compound, system, method, mean bond length from Y to the ligand's O [Å], mean bond length from Y to the ligand's OH [Å], mean bond length from Y to water [Å], number of hydrogen bonds donated to the outer waters, number of hydrogen bonds accepted from the outer waters
[Y(HO₂)(H₂O)₆]²⁺ in aqueous solution, "dodecahedral, singlet, ligand bound by 1 O and 1 OH, protonated at coordinated O; ligand, in any protonation state: peroxide", B3LYP-D4/C-PCM with 12 explicit outer waters, 2.258, 2.420, 2.419, 13, 6